HSE03+SOC gives AgCuS₄SiZn (I4̄, #82) (remark: without LO-TO splitting) a highest Γ-point phonon frequency of 508 1/cm.
PET-OMat-S (machine-learned potential) predicts that AsP₂Sc₄Te (Cmmm, #65) (remark: without LO-TO splitting) has a highest Γ-point phonon frequency of 292 1/cm.
HSE03 predicts that Au₄BaPt₂ (I4/mmm, #139) has an atomic volume of 19.9 Å^3/atom.
BEEF-vdW predicts that In₂Sb₂Se₃Te₃ (Pm, #6) (remark: doubtful: the reference from which the result counts may be unsound) has a mixing enthalpy with respect to R3m InSbTe₃ and R3m InSbSe₃ of 13.62 meV atom⁻¹.
HSE06 gives Cd₄S₆SeZn₃ (R3m, #160) ((0001) in-plane biaxial strain of +1%) a theoretical band gap of 1.74 eV.
LDA predicts that InAl3P3As (P3m1) has an atomic volume of 21.7 Å^3/atom.
LDA gives cubic antiperovskite Ca3GeO (Pm-3m) (+1.5% uniaxial strain along [001]) an E_strained − E_unstrained of 1.636 meV atom⁻¹ and a uniaxial tensile stress (negative in compression) of 1.874 GPa.
SevenNet-l3i5 (machine-learned potential) predicts that Ca₂Co₄GeSbSi₂ (Amm2, #38) has a bulk modulus B_0 of 92 GPa.